Computed values

[r2SCAN+rVV10 on r2SCAN geometries] added Ir atom in a-Na₂Si₂O₅, q = +3, EF = Eg/2 above the VBM, average of the lowest-energy sites of all cells (remark: not checked against measurements; a learned potential made the glass): solution energy (against bulk Ir) = 4.93 eV, solution energy (against a free Ir atom) = -2.64 eV
[r2SCAN+rVV10] a 2-atom Ir cluster on Si(100)-(2×1), with one H on each dimer atom, lowest form found, including any reaction with the surface (remark: this method missed its lab check; an atom lies within the surface; the lowest form lies wholly beneath the top layer; it reacts with the surface, and a lower structure may well be missing): binding energy per atom against isolated adatoms (positive if bound) = 0.22 eV
[rev-vdW-DF2//r2SCAN+rVV10] OH-terminated amorphous SiO₂ (4.1 OH nm⁻²), reaction (O)2Si(OEt)2* + H2O → (O)2Si(OH)(OEt)* + EtOH (co-reactant's ligand exchange; following O-H* + Si(OEt)4 → O-Si(OEt)3* + EtOH and then O-H* + O-Si(OEt)3* → (O)2Si(OEt)2* + EtOH; the grafted Si is bonded to two O of the surface), 1.45 nm² supercell (remark: r2SCAN+rVV10 missed its lab check on barriers; one patch of a glass that a learned potential made): activation barrier (from the adsorbed state) = 1.14 eV, transition-state energy (relative to the separated reactants) = 0.67 eV, reverse barrier (from the adsorbed products) = 1.10 eV
[r2SCAN meta-GGA] amorphous Ga-Zn oxide (Ga:Zn = 1:5), O atom (bonded to 3 Zn; to 4 Zn without the defect; 3.25 Å from the defect) at interstitial H (charge +1; as a hydroxyl; nearest metals Zn at 2.4 Å, Ga at 2.5 Å, Zn at 2.6 Å, Zn at 2.6 Å and Zn at 2.8 Å) (remark: such values missed their lab check; a learned potential made the glass; includes a lasting rearrangement of the glass): quadrupole coupling C_Q of ¹⁷O = 4.13 MHz, field-gradient asymmetry η = 0.26
[r2SCAN meta-GGA] titanium dioxide (I4₁/amd, tetragonal), anatase structure, uniaxial tension along [100], all other stress components relaxed: lowest phonon frequency (over a small supercell's wavevectors without the translations, negative if imaginary, at 2.5% tensile strain) = 1.11 THz
[ωB97M-V/SMD//B3LYP-D4 with no outer waters] aqueous-phase [Hf(H₃SiO₄)(OH)₂(H₂O)₃]+, distorted octahedral, singlet, ligand bound by 1 O, protonated at O ×3; ligand, in any protonation state: silicate: HOMO energy = -11.054 eV, LUMO energy (may be a diffuse state) = 0.381 eV, continuum solvation energy = -444.7 kJ/mol, dipole moment (about the center of mass) = 19.41 D
[r2SCAN+rVV10 on rev-vdW-DF2 geometries] (0001) face of 4H-SiC fully covered with OH, one on each surface Si atom, ordered monolayer of the silanetriol C12H25F3O3Si (O-H* + R-Si(OH)3 → O-Si(OH)2R* + H2O, R = 12,12,12-trifluorododecyl), 4.88 molecules per square nanometre, with 2 in the computational cell (remark: this kind of calculation missed its lab check; on the hexagonally stacked one of this polytype's two terraces; such changes were mostly too negative; the silanes aren't cross-linked; the uncoated slab has two close forms, which differ in work function): change in work function on coating (the step in the vacuum level, with no band bending) = 2.71 eV
[optB88-vdW//rev-vdW-DF2] MoI₄ adsorbed on (112)-oriented, Si-terminated tetragonal MoSi₂ after prior adsorption of 5.6 I atoms/nm², surface cell area 1.24 nm² (remark: the same calculation in rev-vdW-DF2 missed its lab check on clean surfaces; the surface itself rearranges; an adsorbed state may be short-lived; it may split as it lands; the search may have missed a lower arrangement of the layer; it binds differently on the clean surface): change in adsorption energy from the clean surface (positive if weaker) = 2.68 eV
[rev-vdW-DF2 on r2SCAN+rVV10 geometries] hydrogenated amorphous silicon, with 10% H (modelled as H12Si108), reaction Si-H + HCl → Si-Cl + H2 of one molecule with one Si-H bond, at one 1.5 Å bond picked as typical, with the attacked Si bonded to H at 1.50, Si at 2.38, Si at 2.39 and Si at 2.41 Å, and the leaving H to 1 Si (remark: the same calculation in r2SCAN+rVV10 missed its lab check on reaction energies; a learned potential made the glass; some cells of the glass have a lower form): reaction energy (from the free gas and the empty glass, with the by-product removed to the gas, negative if favourable) = -0.34 eV
[LC-ωPBE-D3(BJ)/SMD//B3LYP-D4] cleavage of the Si–O bond by H₃PO₄ in water for the Si(OH)₃-OSiH₃ cluster model of SiO₂, no added explicit water, 1 mol L⁻¹ etchant, associative reaction path (remark: this method missed its lab check; the change with temperature is unreliable): log10 of the Eyring rate per bond in s⁻¹ (80 °C, 1 mol/L of etchant) = 0.2, log10 of the Eyring rate per bond in s⁻¹ (160 °C, 1 mol/L of etchant) = 0.7
[r2SCAN meta-GGA] amorphous Ga2O3, O atom (bonded to 3 Ga; 2.68 Å from the defect) at an O vacancy holding two H (charge 0; as two H on metals; the missing O was bonded to 3 Ga; nearest metals Ga at 1.8 Å, Ga at 1.9 Å, Ga at 2.0 Å, Ga at 2.8 Å and Ga at 3.2 Å) (remark: such values missed their lab check; a learned potential made the glass): quadrupole coupling C_Q of ¹⁷O = 4.56 MHz, field-gradient asymmetry η = 0.38
[r2SCAN ΔSCF on r2SCAN+rVV10 geometries] Ru(0001) fully covered with fcc-site H, C atom (in C8H23N2Si; bonded to 2 H, N and C; C-N 1.46 Å, C-C 1.52 Å; one of 2 alike) of reacted SiH2(NEt2)2 (turned into C8H23N2Si (with H from the slab, on Ru)), surface concentration Γ = 0.63 nm⁻² (remark: not checked against measurements; other products may be lower; the hole is probably overscreened in this small cell): core-level C 1s binding-energy shift (relative to C bonded to 2 H, N and C in gaseous SiH2(NEt2)2, after adding the adsorbate-free surface's work function) = -0.21 eV, final-state (screening) part of the C 1s shift (relative to C bonded to 2 H, N and C in gaseous SiH2(NEt2)2, after adding the adsorbate-free surface's work function) = -1.64 eV
[RPBE] iron (Im3̄m, cubic), Clᵢ defect, FM, lowest-energy site, Cl coordinated by 6 Fe, relative to Cl₂ gas (remark: not checked against measurements; the small cell strains the interstitial, raising its energy): solution energy (without zero-point energy) = 4.77 eV, solution energy (with zero-point energy) = 4.82 eV
[r2SCAN+rVV10] freestanding ZrO₂ membrane with (111) faces and 6 cation layers, derived from the monoclinic P21/c polymorph, bare, doped with 1 La for Zr and 1 interstitial H per 49 Å² cell, dopants in the middle layers (remark: not checked against measurements): mean change on doping in the bond vectors of cation layer 1 (counted from the surface, mean of both faces) = 0.03 Å, mean change on doping in the bond vectors of cation layer 2 (counted from the surface, mean of both faces) = 0.07 Å, mean change on doping in the bond vectors of cation layer 3 (counted from the surface, mean of both faces) = 0.18 Å
[DFT (PBEsol)] o-ZrO₂ (Pca2₁, polar), (101) film, biaxial strain ε = -1%, uniform switching, spacer layer becoming polar and polar layer becoming spacer (remark: the same calculation in r2SCAN+rVV10 missed its lab check; another path to the same state is lower; real films switch at far lower fields): intrinsic coercive field from the path's steepest slope (forward) = 10.6 MV/cm, intrinsic coercive field from the path's steepest slope (backward) = 10.7 MV/cm
[r2SCAN with HSE06 band edges] c-boron arsenide, Ca_B defect (remark: such peaks were too low in GaN; this method missed its lab check on levels): emission peak if radiative (electron capture at charge 0) = 0.76 eV
[DD-r2SCAN] gallium phosphide, Mo_Ga defect, charge-state-specific ground-state geometry (remark: not checked against measurements): relaxation volume (charge +1, Fermi level at the valence band top) = 4.7 Å³, relaxation volume (charge +1, Fermi level at the conduction band bottom) = 1.8 Å³, slope of the formation energy with tensile biaxial strain in the (001) plane (charge +1, Fermi level at the valence band top) = -30 meV/%, slope of the formation energy with tensile strain under uniaxial stress along [110] (charge +1, Fermi level at the valence band top) = -15 meV/%
[r2SCAN+rVV10//rev-vdW-DF2] CH₃ on Rh(111) at an initial Cp coverage of 1.9 nm⁻², surface cell area 1.57 nm² (remark: the same calculation in rev-vdW-DF2 missed its lab check on clean surfaces; the slab's lower magnetic state isn't used; the clean surface's cell may differ in width): change in adsorption energy from the clean surface (positive if weaker) = 0.20 eV
[ωB97X-D3(BJ)] the gas-phase protolysis WO(OH)2F2 + H2O → WO(OH)3F + HF: W-O distance (new bond in the first product) = 1.90 Å, W-O Mayer bond order (new bond in the first product) = 1.09, Hirshfeld charge on the W in the first product = 0.91 e, H-F distance (new bond in the second product) = 0.93 Å, H-F Mayer bond order (new bond in the second product) = 0.97
[r2SCAN-D4/SMD//B3LYP-D4] the aqueous cleavage of the Ta-N bond of TaO(OH)2-NHTaO(OH)2 (a cluster model of the oxidised surface of a nitride of Ta) by HO2⁻ (keeping its O-O bond), 3 further explicit waters, etchant at 1 mol/L, a path on which the metal first binds the new group (remark: this method missed its lab check; includes the metal's uptake of water; the metal may hold too few waters; forms with a further bridge, which can be much lower, were left out): Gibbs energy of the fourth transition state relative to the separated reactants (Ta-N breaks, 25 °C) = -147.4 kJ/mol, Gibbs energy of the product complex relative to the separated reactants (25 °C) = -211.9 kJ/mol
[PBEsol ΔSCF on r2SCAN geometries] C-type yttrium oxide, F_O-Ge_Y, charge +2, on the Y site with 6 O at 2.25 to 2.33 Å, atom: F with 3 Y at 2.26 to 2.32 Å, 4 O at 2.77 to 2.91 Å and 1 Ge at 2.89 Å, part of the defect (remark: such values missed their lab check, which had only other elements): core-level F 1s binding-energy shift (relative to F on O's site at charge +1) = -0.19 eV
[ωB97M-V/C-PCM//B3LYP-D4 with no outer waters and a literature proton hydration energy] proton dissociation step [Cr(C₂H₃O₂)(H₂O)₅]^2+ <=> [Cr(C₂H₃O₂)(OH)(H₂O)₄]^+ + H^+ in water, ligand, in any protonation state: acetate (remark: the same calculation in ωB97M-V/SMD missed its lab check): pKa at 25 °C = -6.6
[HSE06 ΔSCF on r2SCAN+rVV10 geometries] hydrogen-terminated germanium (111) with one hydrogen atom on each outermost germanium atom, Si atom (in C3H9Si; bonded to 3 C, and to Ge of the surface) of the adsorbed product of the step Ge-H* + SiMe3(NMe2) → Ge-SiMe3* + HNMe2, surface concentration Γ = 0.80 nm⁻² (remark: not checked against measurements; the product may have lower forms): core-level Si 2p3/2 binding-energy shift (relative to Si bonded to N and 3 C in gaseous SiMe3(NMe2)) = -1.32 eV
[r2SCAN on HSE06 geometries] hafnium silicate (I4₁/amd, tetragonal), Co_Hf defect, charge +1, spin 3, about C1 symmetry, nucleus: O with 1 Si at 1.67 Å and 1 Hf at 2.15 Å, 2.86 Å from the atom with the most spin (remark: a lower, rearranged state exists; the ground state is unsure; in a test radical the isotropic part was over 25% off the all-electron value): isotropic ¹⁷O hyperfine coupling a = -13.1 MHz, axial ¹⁷O hyperfine coupling b (A∥ = a + 2b) = -16.1 MHz